With r2SCAN+rVV10, we obtain for Ni3In2Se2 [R-3m] an electronic density of states near the Fermi level (within about 0.2 eV) of 0.503 states/eV per atom.

With BEEF-vdW, we obtain for Ge3SSe2 [C2/c] an atomic volume of 22.8 A^3/atom.

Calculations on NaLi₂Ce₃S₆ [C2/m, monoclinic] with DFT-PBEsol yield a calculated energy gap of 0.00 eV.

Calculations on ZrTa₂Ru [P4mm, tetragonal] with DFT-HSE06 yield a lowest optical phonon frequency at Γ (imaginary shown as negative) of 120.2 cm⁻¹.

Calculations on MgGaAl [Imma] with DFT-r2SCAN yield a ρ_calc of 3.685 g/cm^3, a mean NN distance of 2.814 Å, a unit cell dimension a of 5.379 Å, a lattice constant b of 5.402 Å, a unit-cell parameter c of 7.506 Å and an avg. NN distance at the Ga site (6 neighbors) of 2.684 Å.

With vdW-DF-cx, we obtain for LiAsN₂ [I-42d, tetragonal] an atomic volume of 11.3 A^3/atom.

Calculations on Cu₃PtNi₂ [P3m1, trigonal] with v2-sregTM yield an electronic density of states near the Fermi level (within about 0.2 eV) of 0.751 states/eV per atom, a spin polarization ratio near the Fermi energy of -52.93 % and a max. atomic spin moment ms of 0.598 μ_B.

Calculations on NbMo [Imma] with DFT (LDA) yield a polycrystalline longitudinal elastic wave velocity vl of 6.045 km s⁻¹, a speed of sound (shear waves, polycrystal) of 3.013 km s⁻¹ and an elastic Debye temperature θD of 400.1 K. As measured, Nb0.5Mo0.5 (alloy, bcc, Im-3m) has a Debye temperature of 380 K (calorimetric).

With BEEF-vdW, we obtain for ordered W₀.₅Mo₀.₅Si [P-6m2, hexagonal] a lowest optical phonon frequency at Γ (imaginary shown as negative) of 167.8 cm⁻¹.

Calculations on Fr₂TiCl₆ [Fm-3m, cubic] with BEEF-vdW yield an E_form of -1.99 eV atom⁻¹.

Calculations on VPb₂I₆ [C2/m, monoclinic] with rMS-RPBEl (remark: doubtful: it includes the strain energy of another functional's geometry) yield an E_form of -0.59 eV atom⁻¹.

With r2SCAN0, we obtain for SrCa₄CdSe₆ [C2/m, monoclinic] ((010)-plane biaxial strain: -3.6%, cell clamped out of plane) a calculated minimum direct band gap of 4.153 eV.

Calculations on PdSbSe [Pmn2₁, orthorhombic] with PET-MAD-S 1.6 (machine-learned potential) yield a bulk modulus K of 83 GPa.

Calculations on AlBN₂ [P-4m2, tetragonal] ((110) plane strained biaxially by -0.75%) with DFT-r2SCAN yield a lowest optical phonon frequency at Γ (imaginary shown as negative) of 444.0 cm⁻¹, a direction-averaged lattice contribution to the thermal conductivity at room temperature of 108.5 W/m-K, an in-plane (⊥ c) lattice thermal conductivity at room temperature of 115.3 W/m-K, a phonon thermal conductivity along the c-axis at room temperature of 94.79 W/m-K and a directionally averaged lattice thermal conductivity at room temperature without isotope scattering of 111.4 W/m-K.

With GW (G₀W₀@r2SCAN), we obtain for B₄N₃P [Cm, monoclinic] ((001) plane strained biaxially by -1%) a calculated energy gap of 1.85 eV.

With DFT (LDA), we obtain for Pb₄Se₂STe [Cmmm, orthorhombic] a bulk modulus K of 58 GPa.

Calculations on CsRbTl2Hg2S4 [P2] with optB88-vdW yield a CBM effective mass of 0.41 m_0.

With DD-r2SCANH, we obtain for FrGe2F5 [I4/mmm] a calculated minimum direct band gap of 5.202 eV.

Calculations on AsSeBr [R3m, rhombohedral] with rev-vdW-DF2 yield an E_form of -0.41 eV atom⁻¹.

With DFT-PBEsol, we obtain for BaAg₂SiSe₂Te₂ [C2, monoclinic] an atomic volume of 27.7 A^3/atom.

With PET-OMat-S (machine-learned potential), we obtain for ordered Sr₀.₅Ca₀.₅Se₃ [P-4, tetragonal] a bulk modulus K of 37 GPa.

Calculations on InGa₃AsSb₃ [R3m, rhombohedral] with DFT-r2SCAN yield a unit cell dimension a of 4.333 Å, a unit-cell parameter c of 42.62 Å, a ρ_calc of 5.494 g/cm^3 and a mean NN distance of 2.608 Å.

Calculations on CdHfN₂ [R-3m, rhombohedral] ((0001) plane strained biaxially by +0.8%) with DFT-PBEsol yield a calculated energy gap of 1.69 eV.

Calculations on Ta₄Nb₃ [P6/mmm, hexagonal] ((0001) plane strained biaxially by -2.4%) with SCAN yield an electronic density of states near the Fermi level (within about 0.2 eV) of 0.805 states/eV per atom.

Calculations on BaAuInGe₂ [I4mm, tetragonal] with WC yield an electronic density of states near the Fermi level (within about 0.2 eV) of 0.377 states/eV per atom.

With r2SCAN+D3(BJ), we obtain for VW₃Se₇Te [P3m1, trigonal] an E_form of -0.59 eV atom⁻¹.

With DFT-PBEsol, we obtain for MgAl₅ [P-62m, hexagonal] an ab-plane electron-phonon resistivity at room temperature of 4.508 μΩ cm, a ρph(300 K) along c of 4.059 μΩ cm, an electron-phonon coupling constant λ of 0.519 and a mean free path le of conduction electrons at room temperature of 14.19 nm.

With DFT-PBEsol, we obtain for InAl2P3 [I-4m2] a lowest optical phonon frequency at Γ (imaginary shown as negative) of 84.21 cm⁻¹, a direction-averaged lattice contribution to the thermal conductivity at room temperature of 29.28 W/m-K, an in-plane (⊥ c) lattice thermal conductivity at room temperature of 34.20 W/m-K and a directionally averaged lattice thermal conductivity at room temperature without isotope scattering of 29.34 W/m-K.

Calculations on ordered CdS₀.₅Te₀.₅ [Pmn2₁, orthorhombic] (at p = 2 GPa) with DFT-HSE06 yield a distance from Cd to its farthest first-shell neighbor of 2.800 Å and a volume strain εV of -3.794 %.

With EAM (force field), we obtain for PtNi2Co3 [P4/mmm] a C44 of 102.7 GPa, a Voigt-Reuss-Hill Poisson ratio ν_VRH of 0.345, a polycrystalline longitudinal elastic wave velocity vl of 4.781 km s⁻¹, a speed of sound (shear waves, polycrystal) of 2.323 km s⁻¹ and an elastic Debye temperature θD of 343.3 K.

With BLYP+D3(BJ), we obtain for CaBi2O6 [P-31m] (remark: doubtful: it relaxed to a cell whose proportions differ from the given one's by over 8%) an atomic volume of 15.3 A^3/atom.

With DFT-PBEsol, we obtain for Cs2NaTa3O9 [P-3m1] a C33 of 327.4 GPa, a C44 of 133.3 GPa, a Voigt-Reuss-Hill Poisson ratio ν_VRH of 0.244, a polycrystalline longitudinal elastic wave velocity vl of 6.624 km s⁻¹, a speed of sound (shear waves, polycrystal) of 3.856 km s⁻¹ and an elastic Debye temperature θD of 538.3 K.